When Geᵢ in beta-germanium diselenide is calculated with r2SCAN+rVV10 with HSE06 band edges (remark: further charges may be stable), the E(2+/0) - E_VBM is 1.07 eV and the E_CBM - E(2+/0) is 1.37 eV. We ran r²SCAN on a self-trapped hole in half-Heusler titanium cobalt antimonide in F4̄3m (remark: no self-trapped carrier was found) and found that its trapping energy is 0.00 eV.